Computed values

- a-InGaO (In:Ga = 1:2), Ga atom (bonded to 4 O; to 5 O without the defect; 2.40 Å from the defect) at an O vacancy (charge 0; the missing O was bonded to 1 In and 2 Ga; nearest metals Ga at 1.7 Å, In at 1.8 Å, Ga at 2.4 Å, Ga at 3.4 Å and Ga at 3.4 Å): r2SCAN (remark: not checked against measurements; a learned potential made the glass; it may ionize in a larger cell; with the core hole its sign may differ) ΔE_B(Ga 1s, initial state) with respect to the pristine-film Ga average 0.65 eV, Ga 1s binding energy shift in the initial-state approximation, relative to the same atom without the defect 0.38 eV
- amorphous In-Ga oxide (In:Ga = 1:5), Ga atom (with a share of the trapped electrons; neighbours O at 1.89, 1.91 and 1.94 Å; nearest metal Ga at 2.47 Å; 2.8 Å from the defect) at interstitial H (charge -1; as a hydroxyl; nearest metals Ga at 2.6 Å, In at 2.7 Å, Ga at 2.8 Å, Ga at 3.1 Å and Ga at 3.2 Å): r2SCAN (remark: not checked against measurements; a learned potential made the glass; metals trap two of the electrons, and in HSE06 such forms are almost never as stable as charge +1; includes a lasting rearrangement of the glass; without the cell's charged background, about 0.2 eV higher per unit of positive charge; with the core hole its sign may differ) ΔE_B(Ga 1s, initial state) with respect to the pristine-film Ga average 0.12 eV, Ga 1s binding energy shift in the initial-state approximation, relative to the same atom without the defect 0.33 eV
- amorphous In-Ga-Zn-O (In:Ga:Zn = 2:3:1), Ga atom (bonded to 5 O; 3.74 Å from the defect) at an O vacancy with one H 2.1 Å away (charge -1; as H on metal; the missing O was bonded to 1 In and 2 Ga; the metals nearest to the vacant site are Ga at 1.6 Å, Ga at 1.6 Å, In at 2.3 Å, Ga at 3.5 Å and Ga at 3.8 Å): r2SCAN (remark: not checked against measurements; a learned potential made the glass; metals trap two of the electrons, and in HSE06 such forms are almost never as stable as charge +1; without the cell's charged background, about 0.2 eV higher per unit of positive charge; with the core hole its sign may differ) ΔE_B(Ga 1s, initial state) with respect to the pristine-film Ga average -0.48 eV, Ga 1s binding energy shift in the initial-state approximation, relative to the same atom without the defect -0.02 eV
- amorphous Ga-Zn oxide (Ga:Zn = 1:2), Ga atom (bonded to 4 O; 3.79 Å from the defect) at an O vacancy with one H 4.0 Å away (charge -1; as H on metal; the missing O was bonded to 1 Ga and 2 Zn; the metals nearest to the vacant site are Zn at 1.4 Å, Zn at 1.7 Å, Ga at 2.1 Å, Ga at 3.1 Å and Zn at 3.2 Å): r2SCAN (remark: not checked against measurements; a learned potential made the glass; metals trap two of the electrons, and in HSE06 such forms are almost never as stable as charge +1; without the cell's charged background, about 0.2 eV higher per unit of positive charge; with the core hole its sign may differ) ΔE_B(Ga 1s, initial state) with respect to the pristine-film Ga average -0.20 eV, Ga 1s binding energy shift in the initial-state approximation, relative to the same atom without the defect 0.07 eV
- amorphous In-Ga-Zn-O (In:Ga:Zn = 1:4:1), Ga atom (bonded to 4 O; 3.33 Å from the defect) at an O vacancy holding one H (charge +1; as H on metal; the missing O was bonded to 3 Ga and 1 Zn; nearest metals Ga at 1.8 Å, Ga at 2.0 Å, Ga at 2.4 Å, Zn at 2.6 Å and Ga at 3.6 Å): r2SCAN (remark: not checked against measurements; a learned potential made the glass; without the cell's charged background, about 0.2 eV higher per unit of positive charge; with the core hole its sign may differ) ΔE_B(Ga 1s, initial state) with respect to the pristine-film Ga average -0.42 eV, Ga 1s binding energy shift in the initial-state approximation, relative to the same atom without the defect 0.09 eV
- a-GaZnO (Ga:Zn = 1:1), Ga atom (bonded to 4 O and 1 H; to 4 O without the defect; 2.14 Å from the defect) at interstitial H (charge -1; as H on metal; nearest metals Zn at 1.6 Å, Ga at 2.1 Å, Ga at 2.4 Å, Zn at 3.0 Å and Zn at 3.1 Å): r2SCAN (remark: not checked against measurements; a learned potential made the glass; usually not the lowest form at this charge; without the cell's charged background, about 0.2 eV higher per unit of positive charge; with the core hole its sign may differ) ΔE_B(Ga 1s, initial state) with respect to the pristine-film Ga average 0.07 eV, Ga 1s binding energy shift in the initial-state approximation, relative to the same atom without the defect -0.16 eV
- a-GaZnO (Ga:Zn = 5:1), Ga atom (bonded to 4 O; 3.02 Å from the defect) at interstitial H (charge +1; as a hydroxyl; nearest metals Ga at 2.4 Å, Ga at 2.4 Å, Ga at 2.8 Å, Zn at 2.9 Å and Ga at 3.0 Å): r2SCAN (remark: not checked against measurements; a learned potential made the glass; without the cell's charged background, about 0.2 eV higher per unit of positive charge; with the core hole its sign may differ) ΔE_B(Ga 1s, initial state) with respect to the pristine-film Ga average 0.18 eV, Ga 1s binding energy shift in the initial-state approximation, relative to the same atom without the defect 0.15 eV
- amorphous Ga-Zn oxide (Ga:Zn = 2:1), Ga atom (bonded to 4 O; 2.79 Å from the defect) at interstitial H (charge +1; as a hydroxyl; nearest metals Zn at 2.4 Å, Ga at 2.4 Å, Ga at 2.6 Å, Zn at 2.6 Å and Ga at 2.8 Å): r2SCAN (remark: not checked against measurements; a learned potential made the glass; includes a lasting rearrangement of the glass; without the cell's charged background, about 0.2 eV higher per unit of positive charge; with the core hole its sign may differ) ΔE_B(Ga 1s, initial state) with respect to the pristine-film Ga average 0.32 eV, Ga 1s binding energy shift in the initial-state approximation, relative to the same atom without the defect -0.02 eV